{"compound": "Rb₂MgIBr₃", "space_group": "Immm", "system": "at 1.5 GPa", "method": "HSE06", "calculated smallest direct gap [eV]": 4.919}
{"compound": "CuNCO", "space_group": "Cm", "system": "+1.2% uniaxial strain along [010]", "method": "TASK", "calculated smallest direct gap [eV]": 3.318}
{"compound": "C₂₀H₁₂F₂N₄O₄", "space_group": "Cc", "method": "PBEsol0", "remark": "doubtful: the cells may differ in a second way, such as a distortion that only some of them made, so their differences needn't come from the stated change", "calculated smallest direct gap [eV]": 3.022}
{"compound": "cesium indium bismuth bromide (Cs₂InBiBr₆)", "space_group": "Fm3̄m", "system": "-1% biaxial strain in the (001) plane", "method": "B3LYP", "calculated smallest direct gap [eV]": 1.651}